Computed values

(001)-oriented La₆Sn₃O₂ surface (No. 139), top layer La, then Sn by r²SCAN => vacuum work function 2.79 eV
(100)-oriented Zr₂Pd₂Au surface (No. 63), top layer half a layer of Au, then Zr by r²SCAN => vacuum work function 4.50 eV
(213̄0)-oriented Nb₉PdAs₇ surface (No. 174), top layer As, then As and Nb by r²SCAN => vacuum work function 4.33 eV
(0001)-oriented hexagonal V₂N surface, top layer half a layer of N, then 3 V by r²SCAN => vacuum work function 4.88 eV
(123)-oriented Y₃Zn₉Al₂ surface (No. 71), top layer 2 Zn, then Zn by r²SCAN => vacuum work function 3.77 eV
(010)-oriented Y₅Rh₂In₄ surface (No. 55), top layer Y, then In by r²SCAN => vacuum work function 3.16 eV
(001)-oriented TaMo₃B₂C₂ surface (No. 38), top layer C, then Mo by r²SCAN => vacuum work function 4.09 eV
(001)-oriented Sr₃In₅ surface (No. 63), top layer SrIn, then Sr by r²SCAN => vacuum work function 3.08 eV
(001)-oriented SrPdSnGe₂ surface (No. 107), top layer Sr, then Sn by r²SCAN => vacuum work function 2.43 eV
(101̄1)-oriented Ti₂AlC surface (No. 160), top layer Ti, then Al by r²SCAN => vacuum work function 3.09 eV
(111̄)-oriented Ca₂Pd₂Ga surface (No. 15), top layer Ga, then Ca by r²SCAN => vacuum work function 3.12 eV
HfSiTe (P4/nmm), (001) surface, ending in Te over Hf by r2SCAN+rVV10 => vacuum work function 4.81 eV
(001)-oriented Y₅Ni₂Bi surface (No. 140), top layer 2 Y, then YNi₂ by r²SCAN => vacuum work function 2.94 eV
(210)-oriented Hf₃ZrBN₃ surface (No. 221), top layer HfN (out of Hf₂BN), then HfZrN₂ by r²SCAN => vacuum work function 2.54 eV
(001)-oriented SrPt₂Ge₂ surface (No. 129), top layer half a layer of Sr, then Ge by r²SCAN => vacuum work function 1.71 eV
(001)-oriented TiW surface (No. 38), top layer Ti, then 3 W by r²SCAN => vacuum work function 4.67 eV
(001)-oriented Ba₂SrPt surface (No. 52), top layer 2 Sr, then Pt by r²SCAN => vacuum work function 2.44 eV
(001)-oriented RhPtIn₄ surface (No. 123), top layer 2 In, then Rh by r²SCAN => vacuum work function 3.78 eV
(112̄1)-oriented LaCuIn surface (No. 189), top layer half a layer of CuIn, then La by r²SCAN => vacuum work function 3.44 eV
(101)-oriented Sc₅Se₇ surface (No. 12), top layer Se, then Se, Se and Sc by r²SCAN => vacuum work function 4.35 eV
Ti3Cu3O (Fd-3m), (110) surface, ending in half a plane of Cu over 2 Ti by r²SCAN => vacuum work function 3.73 eV
(121)-oriented FePt₄ surface (No. 87), top layer FePt₄, then FePt₄ by r²SCAN => vacuum work function 5.43 eV
Mg3MnNi2 (Fd-3m), (100) surface, ending in 2 Mn over 2 Ni by r²SCAN => vacuum work function 3.94 eV
(110)-oriented thiospinel CoRh₂S₄ surface, top layer S, then Rh by r²SCAN => vacuum work function 5.11 eV